DFT results

Q: What does r2SCAN give for an O atom (bonded to 3 In and 1 Zn; 2.78 Å from the defect) at interstitial H (charge -1; as a hydroxyl; nearest metals Ga at 2.5 Å, Zn at 2.7 Å, In at 2.7 Å, Zn at 3.1 Å and In at 3.2 Å) in amorphous indium gallium zinc oxide with an atomic ratio of In:Ga:Zn = 4:1:1 (remark: not checked against measurements; a learned potential made the glass; it may ionize in a larger cell; metals trap two of the electrons, and in HSE06 such forms are almost never as stable as charge +1; without the cell's charged background, about 0.2 eV higher per unit of positive charge; with the core hole its sign may differ)?
A: The initial-state chemical shift of the O 1s binding energy from its mean in the defect-free film is 0.15 eV and the O 1s binding energy shift in the initial-state approximation, relative to the same atom without the defect is 0.16 eV.

Q: What does HSE06 give for wurtzite-type Al0.67Sc0.33N doped with zinc on 8.33% of the cation sites and oxygen on 8.33% of the anion sites (σ = 0, single SQS configuration, Al28Sc16Zn4N44O4)?
A: The basal-plane static dielectric constant at fixed strain is 9.24 and the ε33^S (static) is 16.13.

Q: What does RPBE//rev-vdW-DF2 give for the reaction CH2CHCCH2* → CH2CHCCH* + H* on Rh(211)?
A: The activation energy from the adsorbed reactant is 0.43 eV.

Q: What does ωB97M-V//ωB97X-D3(BJ) give for the gas-phase dissociative ionization e⁻ + InHFCl → InFCl⁺ + H + 2 e⁻ (remark: not checked against measurements)?
A: The 0 K thermochemical threshold energy is 11.41 eV.